First-principles data

| compound | space group | case | functional | remark | result |
|---|---|---|---|---|---|
| the aqueous conversion of [CuF3(H2O)]⁻ (square planar, doublet) to [CuF3(H2O)2]⁻ (square pyramidal, doublet) | - | balanced by liquid water | PBE0-D3(BJ)/SMD//B3LYP-D4 with no outer waters | not checked against measurements | standard ΔG at 25 °C 6.5 kJ mol⁻¹ |
| gas-phase dissociative electron attachment e⁻ + PCl2(NEtMe) → PCl2⁻ + NEtMe | - | - | PBE0-D3(BJ)//ωB97X-D3(BJ) | not checked against measurements | thermochemical threshold Eth(0 K) 1.46 eV |
| wurtzite Al0.67Sc0.33N with La on 16.7% of the cation sites | - | (0001) film at -1% biaxial strain, one quasi-random Al24Sc16La8N48 cell | r2SCAN meta-GGA | not checked against measurements | unit-cell dimension a 3.389 Å; c-axis length 5.233 Å |
| +2 charged peroxide defect (self-trapped holes) in amorphous indium gallium zinc oxide (In:Ga:Zn = 1:3:2) | - | - | HSE06 (relaxed in HSE06) | a learned potential made the glass; not checked against measurements, and a related check on crystals missed | standard deviation over sites at the top of the valence band of the effective correlation energy U 0.26 eV |
| pristine Pt(111) | - | (dimethylamino)trimethylsilane adsorbed, surface cell area 1.07 nm² | optB88-vdW//r²SCAN+rVV10 | not checked against measurements; its electronic state is in doubt | molecular adsorption energy, E(surface + molecule) − E(surface) − E(molecule) -1.31 eV |
| am-In₂O₃ | - | O atom (bonded to 3 In; 3.47 Å from the defect) at interstitial H (charge -1; as a hydroxyl; nearest metals In at 2.6 Å, In at 2.7 Å, In at 2.8 Å, In at 2.9 Å and In at 2.9 Å) | LAK on r²SCAN geometries | such values missed their lab check; a learned potential made the glass; it may ionize in a larger cell; metals trap two of the electrons, and in HSE06 such forms are almost never as stable as charge +1; includes a lasting rearrangement of the glass | NQCC C_Q for ¹⁷O 3.75 MHz |
| H-covered Si(001)-2×1 | - | reaction Ga(CH3)3(g) + H* → Ga(CH3)2* + CH4(g) (exchange with a surface group; the two bonds swap partners) at a surface Si atom, 2.36 nm² cell | transition-state theory on HSE06-D3(BJ)//r²SCAN+rVV10 with a ωB97M-V cluster correction | not checked against measurements | log10 of the number of barrier crossings per second per free site from the gas at 1 Torr and 400 °C -6.1; log10 of the number of barrier crossings per second per free site from the gas at 1 Torr and 600 °C -4.4; log10 of the number of barrier crossings per second per free site from the gas at 1 Torr and 800 °C -3.3; log10 of the number of barrier crossings per second per free site from the gas at 1 Torr and 1000 °C -2.5; log10 of the first-order rate constant in s⁻¹ for barrier crossing from the adsorbed state at 400 °C 1.8; log10 of the first-order rate constant in s⁻¹ for barrier crossing from the adsorbed state at 600 °C 4.1 |
| Al₄Ca | I4/mmm | Ca-rich by 0.2 at.% | r²SCAN + transition-state theory with r²SCAN vibrations | this method missed its lab check on diffusion in compounds; a lower path may exist | local Arrhenius slope −kB ∂ln D/∂(1/T) at 300 °C for net-transport, non-tracer D of whole formula units within the basal plane 1.46 eV; common logarithm of the basal-plane net-transport diffusivity (not the tracer value) of whole formula units in cm²/s at 100 °C -23.0; common logarithm of the basal-plane net-transport diffusivity (not the tracer value) of whole formula units in cm²/s at 300 °C -16.1; common logarithm of the basal-plane net-transport diffusivity (not the tracer value) of whole formula units in cm²/s at 400 °C -14.1; pre-exponential factor of the net-transport (non-tracer) diffusion coefficient of whole formula units in the basal plane 0.0007 cm²/s; diffusional activation volume, net transport of stoichiometric formula units rather than tracer, in-plane (basal) 0.68 atomic volumes |
| Ru(dmpd)2 adsorbed on Ru(0001) precovered with 5.0 H per nm² | - | 1.59 nm² cell, dmpd: 2,4-dimethylpentadienyl | optB88-vdW//rev-vdW-DF2 | the same calculation in rev-vdW-DF2 missed its lab check on clean surfaces; the search may have missed a lower arrangement of the layer | surface binding energy of the adsorbate, Eb (negative if bound) -0.94 eV; change in adsorbate binding energy from the clean surface (positive = weakened, negative = strengthened) 0.17 eV |
| a-TiO₂ slab with 4.1 surface OH per nm² | - | reaction [C4H9S]* + MoCl5 → Cl* + [C4H9S]MoCl4 at a full inhibitor layer of butanethiol (bound by BuSH + OH* → C4H9S* + H2O; 2.7 per nm²), less one molecule per cell,, surface cell area 1.46 nm² | rev-vdW-DF2//r²SCAN+rVV10 | not checked against measurements; one patch of a glass that a learned potential made; the separated products may be too high | ΔEr for non-interacting reactants going to non-interacting products -0.63 eV |
| bare Co(0001) surface | - | O atom (in C5O5W; bonded to C, and to Co of the surface; O-C 1.21 Å, O-surface Co 2.15 Å) of reacted W(CO)6 (split into C5O5W (on Co) and CO (on Co)), θ = 1.19 nm⁻² | PBEsol ΔSCF on r²SCAN+rVV10 geometries | its lab check passed, but had no case like this; other products may be lower | O 1s binding energy (referenced to the Fermi level, calibrated to one measured line) 531.47 eV |
| reaction SiCl₂(PH₃)(g) + e⁻ → SiCl(PH₃)⁺(g) + Cl⁻(g) + e⁻ | - | - | B2GP-PLYP-D3(BJ)//ωB97X-D3(BJ) | not checked against measurements | thermochemical threshold Eth(0 K) 7.15 eV |
| 3C-SiC | F-43m | Ga on Si's site | r²SCAN with HSE06 band edges | a further charge may be stable; this method missed its lab check | most positive stable charge 0.00 e; lowest stable defect charge state -1 e |
| polar orthorhombic HfO₂ with Ce substituting for 25% of the cations | - | σ = 0, single SQS configuration, Hf₂₄Ce₈O₆₄ | r²SCAN+rVV10 | not checked against measurements | average high-frequency dielectric constant ε∞ 5.30 |
| Ge(100)-(2×1), with one OH and one H on each dimer, and every OH on the same side of the row | - | surface O atom (bonded to Ge, and to B of the adsorbate; level with the adsorbate-free surface's top heavy atom) beside the adsorbed product of the step O-H* + BCl3 → O-BCl2* + HCl, coverage 0.78 per nm² | PBEsol ΔSCF on r²SCAN+rVV10 geometries | its lab check passed, but had no case like this; the product may have lower forms | EB(O 1s) (adsorbate-free surface E_vac = 0, calibrated to one experimental line) 536.42 eV |
| clean TiN(100) | - | reaction Ru(tmm)(CO)3 → Ru(tmm)(CO)2* + CO* (Ru(tmm)(CO)3 = tricarbonyl(trimethylenemethane)ruthenium) at a full inhibitor layer of ethanol (bound by EtOH → C2H5O* + ½ H2; 6.7 per nm²), less one molecule per cell,, surface cell area 1.78 nm² | rev-vdW-DF2//r²SCAN+rVV10 | not checked against measurements | apparent barrier (transition state vs. separated reactants) 1.48 eV; activation energy from the adsorbed state 1.97 eV; ΔETS = ETS(with inhibitor) − ETS(without inhibitor), best site on each surface 1.77 eV; reaction energy before product desorption, relative to the separated reactants 1.30 eV |
| thermal ALD of RuAl on Al-terminated RuAl(100) from Ru(C6H6)(chd), then Al(CH3)3 | - | doses: 10 Pa for 2 s then 100 Pa for 10 s, with 5 s purges, chd: 1,3-cyclohexadiene | a mean-field microkinetic model on RPBE//rev-vdW-DF2 (worse than guessing on published processes) | this model missed its lab check; growth from the precursor alone may be false; the model has no sink for the precursor's carbon, so any that stays limits growth; no growth of RuAl, with solid C favoured; that may be false, as this functional puts deposition too far uphill; not yet steady | net per-cycle Al growth at 200 °C 0.00 atoms/nm²; net per-cycle Ru growth at 200 °C 0.00 atoms/nm² |
| HMe-amd adsorbed on Cu(111) | - | HMe-amd: N,N'-dimethylacetamidine | RPBE//rev-vdW-DF2 | the same calculation in rev-vdW-DF2 missed its lab check | surface binding energy of the adsorbate, Eb (negative if bound) 0.10 eV; E_f [CH₄(g)/NH₃(g)/H₂(g) reference] 5.42 eV |
| O₂ interstitial in amorphous In-Ga oxide with a cation ratio of In:Ga = 1:5 | - | site next to a void, relaxing at q = 0 to triplet O₂ with no O–metal bonds, Fermi level at the CBM, referenced to gas-phase O₂ | HISS | a learned potential made the glass; not checked against measurements, and a related check on crystals missed; without dispersion; one site in one model; includes a lasting rearrangement of the glass | formation energy of the defect in the -2 charge state -1.90 eV |
| CF₂Cl⁺ formation from gas-phase CF₂ClI (e⁻ + CF₂ClI → CF₂Cl⁺ + I + 2e⁻) | - | - | r²SCAN-D4//ωB97X-D3(BJ) | - | thermochemical threshold Eth(0 K) 10.51 eV |
| trimolybdenum silicide | Pm-3n | Moᵢ | RPBE + transition-state theory with r²SCAN vibrations | the same calculation in r2SCAN missed its lab check on diffusion in compounds; its lowest form is Mo on Si's site plus Si interstitial | log10 of the defect diffusion coefficient in cm²/s at 300 °C -10.4 |
| monoclinic HfO2 | P21/c | interstitial Cu, charge 0, spin 1/2, about C1 symmetry, nucleus: Hf with 7 O at 2.08 to 2.26 Å and 1 Cu at 2.70 Å, 2.7 Å from the atom with the most spin | HSE06 hybrid DFT | hardly checked against measurements for such a metal; this charge is never the stable one; the orbital term is left out, and may be large; the isotropic part lacks core polarization | ¹⁷⁷Hf Fermi contact hyperfine interaction -3.69 MHz; ¹⁷⁷Hf anisotropic hyperfine parameter b (A∥ = a + 2b) 3.97 MHz |
| amorphous SiO2 | - | reaction Si-O + H2S → Si-SH + H-O of one molecule with one Si-O bond, at one 1.61 Å bond picked as typical, with the attacked Si bonded to 4 O, and the leaving O to 2 Si at an angle of 158° to the bond | r²SCAN+rVV10 | a learned potential made the glass | zero-point energy correction to the pre-reaction complex energy (relative to the free gas and the empty glass) 0.07 eV; zero-point correction to ETS, with the free gas and the empty glass as reference 0.08 eV; ΔZPE of reaction (vs. free molecule + bare glass) 0.14 eV |
| wurtzite AlN with Zr on 18.8% of the cation sites and compensating vacancies on 6.25% of the cation sites | - | stress-free, one quasi-random Al36Zr9N48 cell | DFT (PBEsol) | not checked against measurements | unit-cell dimension a 3.230 Å; c-axis length 4.950 Å |
| InGaZnO₄ in a low-density amorphous state at 4.75 g/cm³ | - | Zn atom (bonded to 4 O; 3.37 Å from the defect) at interstitial H (charge -1; as H on metal; nearest metals Ga at 1.6 Å, Zn at 2.4 Å, Ga at 3.3 Å, Zn at 3.4 Å and Zn at 3.5 Å) | r2SCAN meta-GGA | not checked against measurements; a learned potential made the glass; usually not the lowest form at this charge; without the cell's charged background, about 0.2 eV higher per unit of positive charge; with the core hole its sign may differ | initial-state contribution to the Zn 1s binding energy shift from the average over Zn atoms in the defect-free film 0.08 eV; initial-state Zn 1s core-level binding energy shift relative to the same atom in the defect-free structure -0.20 eV |
| zirconium tritelluride | P2₁/m | DFT-r2SCAN optimised structure, b0 < a0 < c0 | LAK | without dispersion, so weakly bound layers or chains may lie too far apart | ρ·λ (constant-MFP model, with ρ taken as 3/Tr σ) 44.2 ×10⁻¹⁶ Ω m² |
| non-crystalline In–Ga–Zn oxide with [In]:[Ga]:[Zn] = 10:1:1 | - | In atom (bonded to 5 O; to 6 O without the defect; 2.31 Å from the defect) at an O vacancy (charge 0; the missing O was bonded to 3 In; nearest metals In at 1.9 Å, In at 2.0 Å, In at 2.3 Å, In at 3.5 Å and In at 3.8 Å) | r2SCAN meta-GGA | not checked against measurements; a learned potential made the glass; it may ionize in a larger cell; with the core hole its sign may differ | initial-state contribution to the In 1s binding energy shift from the average over In atoms in the defect-free film -0.21 eV; initial-state In 1s core-level binding energy shift relative to the same atom in the defect-free structure 0.51 eV |
| O_i defect in amorphous In-Ga oxide, cation ratio In:Ga = 2:1 | - | peroxide-type site, coordination in charge state 0: O_a (Ga 1.86 Å, In 2.17 Å), O_b (In 2.22 Å, In 2.52 Å), Fermi level: CBM, reference: ½O₂ | r2SCAN meta-GGA | a learned potential made the glass; not checked against measurements, and a related check on crystals missed; one site in one model; includes a lasting rearrangement of the glass | formation energy of the defect in the -2 charge state -0.78 eV |
| B2 nickel monoaluminide | - | Mn_{Ni} | RPBE | not checked against measurements | Ω_rel 0.8 Å^3; site-projected magnetic moment at the solute, μ_solute 0.7 μ_B; difference in total spin moment between the defective and perfect supercells, M(defect) − M(perfect) 1.1 μ_B; strain derivative of the formation energy under tensile biaxial strain in the (001) plane -5 meV/%; dE_f/dε (uniaxial stress ∥ [100], tensile ε > 0) -1 meV/% |
| WO₂Cl₂ + BH₃ → WH(O)(BH₂O)Cl₂ (addition, gas phase) | - | - | PBE0-D3(BJ)//ωB97X-D3(BJ) | not checked against measurements | TS enthalpy at 298 K relative to separated reactants (singlet pathway, step 2 of 2) -81.2 kJ mol⁻¹ |
| β-Si₃N₄ (0001) facet functionalized with NH₂ at 6.0/nm² and NH at 6.0/nm² | - | C atom (bonded to 3 F and C; C-F 1.32 to 1.36 Å, C-C 1.55 Å) of intact adsorbed hexafluoroacetylacetone (enol), θ = 0.67 nm⁻² | r²SCAN ΔSCF on r²SCAN+rVV10 geometries | not checked against measurements; at best metastable, as a reacted form is lower | initial-state part of the C 1s shift (relative to C bonded to 3 F and C in gaseous Hhfac, 1.34, 1.34, 1.34 and 1.52 Å from its heavy neighbours) -2.01 eV |
| thermal ALD of CuAl2 on Al-terminated θ-CuAl2(001) from Cu(dmap)2, then Al(CH3)2Cl, then H2 | - | doses: 10 Pa for 2 s then 100 Pa for 10 s then 100 Pa for 10 s, with 5 s purges, dmap: 1-dimethylamino-2-propoxide | a mean-field microkinetic model on RPBE//rev-vdW-DF2 (worse than guessing on published processes) | this model missed its lab check; the precursor already loosens a ligand as it lands; the model has no sink for the precursor's carbon, so any that stays limits growth; saturation is unsure, as dense layers rebuild the surface; the cycles deposit an excess of the co-reactant's metal, with solid Al2O3 favoured; the co-reactant alone keeps depositing its own metal | net per-cycle Al growth at 400 °C 150 atoms/nm²; net per-cycle Cu growth at 400 °C 0.15 atoms/nm² |